Calculated properties

| Formula | Space group | System | Method | Remark | Result |
|---|---|---|---|---|---|
| ordered Hf₀.₅Zr₀.₅O₂ | Pc, No. 7 | hydrogen-hydrogen pair (Hᵢ–Hᵢ), polar orthorhombic phase, Hf and Zr in alternate (001) planes, charge -1, spin 1/2, about C1 symmetry, nucleus: O with 1 H at 2.13 Å, 2 Hf at 2.13 to 2.20 Å and 2 Zr at 2.13 to 2.33 Å, 4.6 Å from the atom with the most spin | PBEsol on HSE06 geometries | this charge is never the stable one | isotropic ¹⁷O hyperfine coupling a -11.3 MHz; axial ¹⁷O hyperfine coupling b (A∥ = a + 2b) -5.37 MHz; quadrupole coupling eQVzz/h of ¹⁷O -0.99 MHz; net spin on the atom (in its Voronoi cell) 0.036 electrons |
| Cl–Si(100)(2×1) with one Si–Cl bond per dimer atom | - | C atom (in C2H4O; bonded to H, O and C, and to Si of the surface) of reacted MeCHO (inserted into a surface Si-Si bond), surface coverage 0.85 nm⁻² | r²SCAN on r²SCAN+rVV10 geometries | other products may be lower | Bader charge of C (ground state) -0.20 e; Bader charge of C (with the core hole, counting its charge) -0.86 e; adsorbate's gain of Bader electrons with the core hole (which overstates the charge transfer) 0.39 |
| SiH₄ on unterminated 4H-SiC(112̄0) | - | coverage 0.93 × 10¹⁴ cm⁻², molecular state | RPA+rSE@PBEsol//r²SCAN+rVV10 | not checked against measurements; at best metastable, as a reacted form is lower in r2SCAN+rVV10 | adsorption energy (negative if bound) -0.54 eV |
| Al₂O₃ (0001) | R3̄c, No. 167 | corundum phase, O atom 2.29 Å beneath the top atom of a relaxed 1×1 slab (17.3 Å thick) with two Al-terminated surfaces, cleaved between layers separated by 0.48 Å | r2SCAN meta-GGA | - | outward displacement from the bulk site 0.02 Å; lateral displacement from the bulk site 0.02 Å; Bader charge -1.68 e; shortest O-Al distance 1.861 Å |
| amorphous In-Ga-Zn oxide (In:Ga:Zn = 1:4:1) | - | - | r2SCAN meta-GGA | a learned potential made the glass | share of In atoms with coordination number 4 5 %; share of In atoms with coordination number 5 49 %; share of In atoms with coordination number 6 45 %; share of In atoms with coordination number 7 1 % |
| OH-terminated amorphous SiO₂ (4.1 OH nm⁻²) | - | reaction O-H* + MoO2Br2 → O-MoO2Br* + HBr at a full inhibitor layer of (dimethylamino)trimethylsilane (bound by SiMe3(NMe2) + H* → SiC3H9* + C2H7N; 2.8 per nm²), less one molecule per cell,, lateral cell area: 1.45 nm² | r²SCAN+rVV10 | not checked against measurements; one patch of a glass that a learned potential made; the slab has a lower form | transition-state energy (relative to the separated reactants) 0.26 eV; activation barrier (from the adsorbed state) 0.80 eV; shift of the transition-state energy by the inhibitor (inhibited less uninhibited surface, each at its best site) 0.31 eV; reaction energy (from the separated reactants to the adsorbed products) -0.19 eV; reaction energy (from the separated reactants to the separated products) 0.21 eV |
| Ir–Bi pair (neutral atoms, isolated) | - | unrestricted formalism, lowest electronic state obtained | scalar-relativistic r²SCAN | - | expectation value of S² (0.45 Å apart) 2.00; expectation value of S² (0.5 Å apart) 1.00; expectation value of S² (0.6 Å apart) 2.01; expectation value of S² (0.7 Å apart) 2.01; expectation value of S² (0.8 Å apart) 2.01; expectation value of S² (0.9 Å apart) 2.01 |
| isolated slab with 5 metal-atom layers built from bulk ferroelectric Pca21 ZrO₂ in the (111) orientation | - | c is the polar axis, 3 O exchanged for 2 N, 1× per 46 Å² on each surface | one-shot HSE06 on r²SCAN+rVV10 orbitals and geometries | not checked against measurements; includes the effect of the field from its faces' net charge; it may have no barrier to the lower form; only metastable | excess energy per surface area (mean of both faces, relative to the crystal and free NH3 and H2O at 0 K) 2.902 J/m²; energy relative to the bulk monoclinic (P21/c) phase and free NH3 and H2O at 0 K 891.2 meV per cation; energy change from the bare film (per 3 O replaced by 2 N, taking up NH3 and giving off H2O, negative if favorable) 4.731 eV |
| gaseous MoSF⁺ | - | triplet, cation of: fluorosulfidomolybdenum | r²SCAN-D4//ωB97X-D3(BJ) | the singlet is spin-contaminated, so the true gap is probably about twice this | electronic energy of the singlet relative to the triplet 0.29 eV |
| CaPd₂P₂ | I4/mmm, No. 139 | - | HSE06 hybrid DFT | not checked against measurements | Fermi surface area summed over both spins 22.9 Å⁻²; mean Fermi velocity 8.16 ×10⁵ m/s; density of states at the Fermi level 0.294 states/(eV atom) |
| CH₃F on Co/Si-terminated CoSi(100) | - | - | r²SCAN+rVV10//rev-vdW-DF2 | the same calculation in rev-vdW-DF2 missed its lab check on binding energies; the slab's lower magnetic state isn't used | harmonic free energy of adsorption at 10 Pa (200 °C) 0.57 eV; harmonic free energy of adsorption at 10 Pa (300 °C) 0.77 eV; harmonic free energy of adsorption at 10 Pa (400 °C) 0.97 eV |
| one Li atom on defect-free freestanding single-layer 1T-HfSe₂ | - | as adsorbed, periodic sheet model with 48 atoms | HSE06+rVV10 on r²SCAN+rVV10 geometries | the spin state depends on the k-mesh | highest filled level relative to the vacuum (on the atom's side) -4.68 eV; lowest empty level relative to the vacuum (on the atom's side) -4.45 eV |
| (Ta_WV_S) pair in suspended monolayer 2H-WS₂ | - | - | HSE06 hybrid DFT | such sites, shapes and spins missed their lab check | net spin moment (charge +1) 0.0 μB; distance from the Ta atom to its nearest neighbour, S (charge +1) 2.41 Å; Bader charge of the Ta atom (charge +1) 1.68 e; net spin moment (charge 0) 1 μB; distance from the Ta atom to its nearest neighbour, S (charge 0) 2.41 Å; Bader charge of the Ta atom (charge 0) 1.69 e |
| CSL Σ=3 asymmetric tilt boundary in fcc Ag, with (110) of one grain facing (114) of the other and a common [11̄0] tilt axis | - | - | LAK + Landauer transport | the same calculation in r2SCAN missed its lab check | specific resistance 0.0908 fΩ m²; mean electron reflection probability (incident from the (110) grain) 9.38 %; mean electron reflection probability (incident from the (114) grain) 5.55 %; Landauer conductance per area 0.8222 ×10¹⁵ S/m² |
| the gas-phase reaction In(tBu)3 → InH(tBu)2 + Me2C=CH2 | - | - | transition-state theory on ωB97M(2)//PBE0-D3(BJ) | not checked against measurements | log10 of the high-pressure rate constant in s⁻¹ (200 °C) -4.2; log10 of the high-pressure rate constant in s⁻¹ (300 °C) -1.2; log10 of the high-pressure rate constant in s⁻¹ (400 °C) 0.9 |
| the reaction RuCp2(g) + 2 HCHO(g) → Ru(s) + 5 C2H2(g) + 2 CO(g) + 2 H2(g) | - | - | rev-vdW-DF2 | this method missed its lab check, putting depositions too far uphill | electronic reaction energy 11.38 eV; reaction free energy with each gas at 1 bar (200 °C) 6.02 eV; reaction free energy with each gas at 1 bar (300 °C) 5.07 eV; reaction free energy with each gas at 1 bar (400 °C) 4.10 eV |